According to DFT (r2SCAN), an O atom (bonded to 1 In and 2 Ga; 2.95 Å from the defect) at interstitial H (charge -1; as H on metal; nearest metals Ga at 1.6 Å, Zn at 1.7 Å, Ga at 3.1 Å, Ga at 3.1 Å and Ga at 3.1 Å) in InGaZnO4 (amorphous, low density, 5.53 g/cm³) (remark: not checked against measurements; a learned potential made the glass; usually not the lowest form at this charge; without the cell's charged background, about 0.2 eV higher per unit of positive charge; with the core hole its sign may differ) has an initial-state O 1s core-level binding energy shift relative to the O average in the defect-free film of -0.39 eV and an initial-state chemical shift of the O 1s XPS binding energy from the same atom's defect-free value of -0.17 eV.